Calculated properties

compound & case & functional & remark & isotropic ²⁹Si hyperfine coupling a [MHz] & axial ²⁹Si hyperfine coupling b (A∥ = a + 2b) [MHz] \\
\hline
Si & indium–vacancy defect pair (InSi–VSi), charge -1, spin 1, about D3d symmetry, nucleus: Si with 4 Si at 2.35 to 2.36 Å, 3.91 Å from the atom with the most spin, mean of 12 alike & DD-PBE0 on HSE06 geometries & rough, as it's sensitive to the k-mesh; the isotropic part lacks core polarization & -4.33 & -1.30 \\